First-principles data

Task: estimate the harmonic transition-state theory on r²SCAN+rVV10//rev-vdW-DF2 result for the reaction Ru(C6H6)(chd)* → Ru(cyclo[CCHCHCHCHCH])(chd)* + H* on Ru(0001) precovered with 2.5 CN per nm² (1.59 nm² cell, chd: 1,3-cyclohexadiene) (remark: the same calculation in rev-vdW-DF2 missed its lab check on clean surfaces' barriers).
Answer: 200 °C forward rate constant, log10(k/s⁻¹) 5.4, 300 °C forward rate constant, log10(k/s⁻¹) 6.8, 400 °C forward rate constant, log10(k/s⁻¹) 7.7 and base-10 logarithm of the per-site reverse rate constant in s⁻¹ at 300 °C and unit coverages -18.0

Q: What does rev-vdW-DF2 give for SiBr3I adsorbed on Si-terminated TaSi2(10-12)?
A: The minimum adsorbate–surface I–Ta distance is 3.01 Å, the longest bromine-silicon bond length in the adsorbate is 2.23 Å and the Si–I bond distance in the adsorbate is 2.58 Å.